Simulation summary

ZrW2N4 (Pbcn); HSE06; calculated band gap: 1.23 eV
LiCdAlTe3 (Cm, no. 8); HSE06; calculated band gap: 2.17 eV
Sn(TeO3)2 (Pa-3, no. 205); r²SCAN; calculated band gap: 4.32 eV
Na2Lu4Si8PN17 (P1); DD-r2SCANH with spin-orbit coupling; calculated band gap: 4.55 eV